Within harmonic transition-state theory on RPBE//rev-vdW-DF2, the elementary step CHOH* → COH* + H* on D0₂₃-type ZrAl3(110) with Al termination is found to have a log10 of the forward rate coefficient in s⁻¹ at 200 °C of 0.6, a log10 of the forward rate coefficient in s⁻¹ at 300 °C of 2.7, a log10 of the forward rate coefficient in s⁻¹ at 400 °C of 4.2 and a log₁₀(k_−1/s⁻¹), reverse step, per site with θ = 1 for each reacting adsorbate, T = 300 °C of 9.0.

an unsupported (001) nanosheet comprising 6 cationic layers of m-ZrO2 (P21/c) (2×1 in-plane supercell, bare slab, 1 Ba replacing Zr plus 1 O vacancy in a 54 Å² cell, dopants in the topmost cation layer) was studied in r²SCAN+rVV10 (remark: not checked against measurements), where its E_sol(Ba) per Ba, rocksalt BaO absorbed, monoclinic ZrO2 expelled equals -1.544 eV per Ba and its vacuum-level offset of the doped film minus that of the undoped film (dopant-side face relative to the opposite face) equals -2.23 eV.

The ligand transfer F* + SiCl2(CH3)2 → Cl* + SiFCl(CH3)2, which hands Cl to a top Sc atom (originally bonded to 6 F) on ScF3(100) (6-fold coordinated site) (cell area 1.62 nm²) was studied in RPBE//r²SCAN+rVV10 (remark: r2SCAN+rVV10 missed its lab check on barriers; a lower path may exist; other bonds change too; the barrier may be largely the molecule's release from another site; the saddle covers only part of the step), where its reaction barrier with respect to the adsorbed reactant equals 0.61 eV, its transition-state energy relative to the separated reactants equals 0.67 eV and its reverse activation energy from the adsorbed products equals 0.67 eV.

The etch step (*O)3SiF + HBr(g) → (*O)2SiBrF + *OH (HBr breaking the Si-O back bond) on amorphous SiO2 with 4.1 OH per nm² (at the Si that starts bonded to F at 1.58, O at 1.60, O at 1.61 and O at 1.63 Å, whose 1.63 Å bond breaks, 1.45 nm² cell) was studied in r²SCAN+rVV10 (remark: this method missed its lab check on barriers; one patch of a glass that a learned potential made; one site of one small amorphous model; the reference surface relaxed to a lower form; the surface is metastable, as it has a lower form), where its reaction barrier measured from the adsorbed initial state equals 1.28 eV, its transition-state energy relative to the separated reactants equals 0.99 eV, its backward activation energy Ea,b equals 1.61 eV and its overall activation energy (maximum energy increase from any state to any subsequent state) equals 1.28 eV.

Within r²SCAN, the H interstitial neighboring N substituting for O in theta-aluminum oxide (lowest-energy configuration for each charge state) (remark: the pair may not be bound; not checked against measurements) is found to have a lowest diagonal component of the elastic dipole tensor in its principal axes, for charge state -2 and a Fermi level at the valence band edge (positive if it swells the crystal) of 9.3 eV, a middle eigenvalue of the elastic dipole tensor, charge state -2, EF at the valence band maximum (positive for lattice expansion) of 10.9 eV and a P1 in the -2 charge state for EF = Ev (elastic dipole principal values ordered P1 ≥ P2 ≥ P3, positive for dilatation of the crystal) of 18.0 eV.

A Si-on-Hf antisite defect neighboring La substituting for Hf in tetragonal hafnium orthosilicate (HfSiO4) (I41/amd, no. 141) (charge -2, spin 1/2, about C1 symmetry, nucleus: O with 1 Si at 1.60 Å and 1 Hf at 2.10 Å, 2.6 Å from the atom with the most spin) was studied in HSE06, where its ¹⁷O isotropic hyperfine coupling constant equals -57.6 MHz, its A_dip(¹⁷O) (A∥ = A_iso + 2A_dip) equals -4.59 MHz, its ¹⁷O quadrupole coupling constant equals -2.66 MHz, its EFG asymmetry parameter η equals 0.49, its atomic spin population (Voronoi partitioning) equals 0.045 electrons and its spin-up minus spin-down s occupation in the atom's PAW sphere equals 0.006 electrons.

Within PBEsol, palladium diffusion along the coincidence-site-lattice interface between copper (111) and nitrogen-terminated TiN(111) (4:3 coincidence cell, rotation angle 30°, TiN strained by -2.4% and -2.4%) (remark: the same calculation in r2SCAN missed its lab check; an idealized interface) is found to have a migration energy of the Pd–vacancy pair on Cu sites along [-101] of 1.28 eV and a migration energy of the Pd–vacancy pair on Cu sites along [1-21] of 1.28 eV.

A Cl atom (bonded to Mo) of intact adsorbed MoO2Cl2 on p(2×2) asymmetric-dimer reconstruction of clean Si(100) (0.85 nm⁻² coverage) was studied in PBEsol ΔSCF on r²SCAN+rVV10 geometries (remark: its lab check passed, but had no case like this; at best metastable, as a reacted form is lower; less sure, as electrons probably drifted into a level that the hole pulls down), where its Cl 2p3/2 BE (vs. E_vac of the adsorbate-free surface, one-point calibration to experiment) equals 203.90 eV.

Within r²SCAN+rVV10 on r²SCAN geometries, Zn_i in amorphous ZrSiO4 (lowest-energy site per supercell, averaged over supercells) (remark: not checked against measurements; a learned potential made the glass) is found to have a (2+/0) charge transition level above the VBM of 3.25 eV.

Within r²SCAN+rVV10//rev-vdW-DF2, the decomposition of CH3CH2OH* to CH3CH2O* + H* over Ir(111) in the presence of coadsorbed cyclopentadienyl (Cp) at 1.9 nm⁻² (A = 1.61 nm²) (remark: the same calculation in rev-vdW-DF2 missed its lab check on clean surfaces' barriers; the layer has a lower arrangement that the search missed; any barrier to entering the layer is left out) is found to have a saddle-point energy with respect to the gaseous reactant of -0.17 eV.

an isolated Bi adatom on monolayer-H-covered diamond(111), one H bonded to each top C atom was studied in transition-state theory on HSE06//r²SCAN+rVV10 (remark: the same calculation in r2SCAN+rVV10 missed its lab check on barriers; a barrier under about 0.01 eV isn't resolved; the prefactor is assumed, and may be tenfold off; only a scale, as the barrier is under 3 kT), where its jump rate per path along the easiest diffusion direction at 25 °C equals 6.2e+12 s⁻¹, its jump rate per path along the easiest diffusion direction at 100 °C equals 7.8e+12 s⁻¹, its jump rate per path along the easiest diffusion direction at 250 °C equals 1.1e+13 s⁻¹ and its jump rate per path along the easiest diffusion direction at 400 °C equals 1.4e+13 s⁻¹.

A C atom (in a molecule with no bond to the surface; bonded to N and 2 C; C-N 1.38 Å, C-C 1.40 to 1.41 Å) of intact adsorbed benzotriazole on Ru(0001), with a full layer of H in fcc hollows (coverage 0.99 per nm²) was studied in r²SCAN ΔSCF on r²SCAN+rVV10 geometries (remark: not checked against measurements), where its initial-state part of the C 1s shift (relative to C bonded to N and 2 C in gaseous benzotriazole, 1.38, 1.40 and 1.41 Å from its heavy neighbours, after adding the adsorbate-free surface's work function) equals 0.42 eV.

Within optB88-vdW//rev-vdW-DF2, the reaction HI* → H* + I* on Co/Si-terminated CoSi(100) precovered with 6.0 I per nm² (1.17 nm² cell) (remark: the same calculation in rev-vdW-DF2 missed its lab check on clean surfaces' barriers; it binds differently on the clean surface; the clean surface's value is doubtful) is found to have a ΔΔE_TS (covered − clean, each vs. gas phase) of 1.08 eV.

CH3CHCH3 on Si/Ti-terminated Ti5Si3(0001) was studied in r²SCAN+rVV10//rev-vdW-DF2 (remark: the same calculation in rev-vdW-DF2 missed its lab check; run without spin, with rev-vdW-DF2's change with spin added; the program warned about an electronic state), where its formation energy referenced to gas-phase CH4 and H2 equals 0.54 eV.

zinc-blende-type AlN alloyed with Li and Hf at cation fractions of 12.5% and 25%, respectively (unstressed, disorder represented by a single Al30Hf12Li6N48 quasirandom cell) was studied in r²SCAN+rVV10, where its effective coordination number of nitrogen equals 3.8 and its mean bond length at N sites equals 1.946 Å.

Within PW6B95-D3(BJ)//ωB97X-D3(BJ), the gas-phase oxidative addition Ru(Me-amd)2(CO) + Si2H6 → Ru(Me-amd)2(SiH3)2(CO) (Me-amd: N,N'-dimethylacetamidinate) (remark: the same calculation in ωB97M-V missed its lab check on transition metals' reaction enthalpies; a species has a lower, rearranged form; the bond is only partly broken in the product) is found to have a heat of reaction ΔH at 298 K of -122.5 kJ mol⁻¹.

A Zn atom (bonded to 4 O; 3.60 Å from the defect) at interstitial H (charge -1; as H on metal; nearest metals Zn at 1.7 Å, In at 2.0 Å, Zn at 2.8 Å, In at 3.3 Å and Zn at 3.4 Å) in amorphous indium gallium zinc oxide with an atomic ratio of In:Ga:Zn = 1:1:4 was studied in r²SCAN (remark: such values missed their lab check; a learned potential made the glass; usually not the lowest form at this charge), where its ⁶⁷Zn quadrupolar coupling constant C_Q equals 30.4 MHz and its EFG asymmetry parameter η equals 0.56.

An O atom (bonded to 1 In and 3 Zn; to 2 In and 2 Zn without the defect; 1.55 Å from the defect) at an O vacancy with one H 3.3 Å away (charge -1; as H on metal; the missing O was bonded to 2 In and 2 Zn; the metals nearest to the vacant site are In at 1.6 Å, Zn at 1.8 Å, Zn at 2.0 Å, Zn at 2.3 Å and Zn at 3.6 Å) in amorphous indium gallium zinc oxide with an atomic ratio of In:Ga:Zn = 5:1:6 was studied in r²SCAN (remark: not checked against measurements; a learned potential made the glass; it may ionize in a larger cell; metals trap two of the electrons, and in HSE06 such forms are almost never as stable as charge +1; without the cell's charged background, about 0.2 eV higher per unit of positive charge; with the core hole its sign may differ), where its O 1s binding energy shift without final-state effects, relative to the O average in the defect-free film equals -0.17 eV and its initial-state O 1s core-level binding energy shift relative to the same atom in the defect-free structure equals 0.18 eV.

A Zn atom (neighbours O at 1.89, 1.92, 2.06 and 2.48 Å; nearest metal Ga at 2.90 Å; 3.07 Å from the defect) at an O vacancy (charge +2; the missing O was bonded to 1 Ga and 3 Zn; nearest metals Ga at 2.2 Å, Zn at 2.7 Å, Zn at 2.8 Å, Zn at 2.8 Å and Zn at 3.1 Å) in amorphous gallium-zinc oxide (1:1 Ga:Zn) was studied in r²SCAN ΔSCF (remark: not checked against measurements; a learned potential made the glass; includes a lasting rearrangement of the glass; without the cell's charged background, about 0.2 eV higher per unit of positive charge), where its Zn 2p chemical shift in binding energy, referenced to the average of all Zn sites in the defect-free film equals 0.65 eV.

Within r²SCAN ΔSCF on r²SCAN+rVV10 geometries, an O atom (in HO2; bonded to O, and to C of the surface) of reacted O2 (turned into HO2 (with H from the slab, on C)) on 4H-SiC(000-1):H (one H on every first-layer C) (1.02 nm⁻² coverage) (remark: other products may be lower; less sure, as electrons probably drifted into a level that the hole pulls down) is found to have an O 1s BE (vs. E_vac of the adsorbate-free surface, one-point calibration to experiment) of 536.50 eV.

Within r²SCAN ΔSCF on r²SCAN+rVV10 geometries, a surface Co atom (bonded to 7 Si, and to Cl of the adsorbate; 0.5 Å below the adsorbate-free surface's top heavy atom; one of 2 alike) beside intact adsorbed MoCl5 on pristine CoSi2(111) terminated by a complete Si–Co–Si triple layer (0.91 nm⁻² coverage) (remark: its lab check passed, but had no case like this; its calibration, in a metal, may not carry over; at best metastable, as a reacted form is lower) is found to have a Co 2p3/2 core-level binding energy relative to EF (calibrated against one experimental peak) of 778.26 eV.

MoF6 on the unpassivated (10-10) face of wurtzite ZnO (coverage 0.75 per nm², reacted: split into MoOF5 (with O from the surface, on Zn) and F (on Zn), 1 Mo-F bond opened) was studied in r²SCAN+rVV10 (remark: not checked against measurements; other products may be lower), where its adsorption energy with surface reaction, referenced to the gas-phase molecule (exothermic negative) equals -2.94 eV.

Within RPBE on rescaled r²SCAN geometries, iodine trapped by the nitrogen vacancy in hexagonal tantalum mononitride (TaN) (P-62m, no. 189) (I with 5 Ta and 6 N neighbors, incl. vacancy formation, μ_I from HI with H2 released, μ_N from pure N) (remark: not checked against measurements; the small cell strains the trapped impurity, raising its energy) is found to have an energy of solution ΔE_sol (ZPE not included) of 12.06 eV and a solution energy E_sol with r²SCAN ZPE of 12.10 eV.

An O atom (bonded to 4 In; 2.39 Å from the defect) at an O vacancy with one H 4.1 Å away (charge +1; as H on metal; the missing O was bonded to 4 In; the metals nearest to the vacant site are In at 2.2 Å, In at 2.3 Å, In at 2.5 Å, In at 2.7 Å and Zn at 2.9 Å) in amorphous indium-zinc oxide (5:1 In:Zn) was studied in HSE06 on r²SCAN geometries (remark: such values missed their lab check; a learned potential made the glass), where its ¹⁷O NMR quadrupolar coupling parameter C_Q equals 2.52 MHz.